Computed values

r²SCAN gives the manganese vanadium molybdenum oxide MnVMoO6 [P1] a largest atomic magnetic moment of 3.92 μB, a magnetic polarization J of 0.00 T and an energetic preference for ferromagnetism over the lowest-lying alternative ordering of -28.5 meV per magnetic atom.

r²SCAN+rVV10 predicts that the lithium manganese antimonide LiMnSb [F-43m] has a density of 4.60 g/cm³ and a cohesion energy of 3.06 eV atom⁻¹.

GGA-PBE predicts that Cs4TlIBr4 [P-1] has a formation enthalpy of -1.56 eV atom⁻¹.

r²SCANh predicts that Ca2LuSbO6 [R3] has a calculated direct gap Eg^dir of 5.56 eV, a calculated band gap including spin-orbit coupling of 5.28 eV, a density of 6.03 g/cm³ and a decomposition energy ΔEd (compound minus competing phases) of 24 meV atom⁻¹.

r²SCAN+U predicts that the calcium cobalt oxide CaCo3O6 [P-6] has a calculated direct gap Eg^dir of 0.60 eV.

r²SCAN+U predicts that the potassium chromium tin oxide KCrSnO4 [Pm] has a density of 4.40 g/cm³ and a decomposition energy ΔEd (compound minus competing phases) of 19 meV atom⁻¹.

r²SCAN gives Pt2CuAl [P4/mmm] a density of 14.45 g/cm³, a decomposition energy ΔEd (compound minus competing phases) of 33 meV atom⁻¹, a cohesion energy of 5.44 eV atom⁻¹ and a DOS at EF of 0.21 per eV per atom.

r²SCAN+rVV10 gives the actinium platinum antimonide AcPtSb [P63/mmc] a shear modulus μ of 35 GPa and a Young's modulus E of 94 GPa.

r²SCAN gives ThRh6SbAs3 [P-6m2] a density of 10.88 g/cm³, a decomposition energy ΔEd (compound minus competing phases) of 43 meV atom⁻¹, a cohesion energy of 5.22 eV atom⁻¹ and a DOS at EF of 0.51 per eV per atom.

r²SCAN+rVV10 predicts that dysprosium metaborate [C2/c] has a density of 5.14 g/cm³ and a decomposition energy ΔEd (compound minus competing phases) of 34 meV atom⁻¹.

r²SCAN gives ordered K0.5Li0.5F [P4/mmm] an average volume per atom of 14.0 Å³ per atom.

HSE predicts that LuSbO4 [I41md] has a calculated VBM–CBM gap of 2.69 eV.

r²SCAN predicts that NaRh6GeAs3 [P-6m2] has an average volume per atom of 15.2 Å³ per atom.

HSE predicts that the cesium scandium bromide CsScBr3 [P63/mmc] has a calculated VBM–CBM gap of 0.00 eV.

HSE gives orthorhombic sodium perchlorate [Cmcm] a calculated VBM–CBM gap of 7.52 eV.

r²SCAN+rVV10 predicts that NaLiGeS3 [Cc] has a density of 2.61 g/cm³, a decomposition energy ΔEd (compound minus competing phases) of 6 meV atom⁻¹ and a cohesion energy of 3.68 eV atom⁻¹.

an optimally tuned hybrid with spin-orbit coupling predicts that CsMgF3 [Pm-3m] has a calculated VBM–CBM gap of 11.57 eV.

derived from G0W0 with the Bethe-Salpeter equation (from r²SCAN) predicts that the barium zirconium tin oxide Ba2ZrSnO6 [Fm-3m] has a calculated abs(Eg,opt − 5.2 eV) of 0.53 eV.

r²SCAN+rVV10 predicts that the hafnium zirconium tin antimonide Hf2Zr3SnSb3 [Cmcm] has a total magnetic moment per atom of 0.00 μB per atom.

HSE gives intermetallic Cs4Pb4Sn5 [I4mm] a calculated direct gap Eg^dir of 1.89 eV.

HSE gives Tl2Si2S5 [I-4] a calculated VBM–CBM gap of 3.11 eV.

r²SCAN+U gives lepidocrocite (iron oxyhydroxide) [Cmcm] a total magnetic moment per atom of 0.00 μB per atom.

HSE predicts that half-Heusler NaZnAs has a calculated direct gap Eg^dir of 0.77 eV.

r²SCAN predicts that U2Ge3Si3 [Pmmm] has a calculated VBM–CBM gap of 0.00 eV.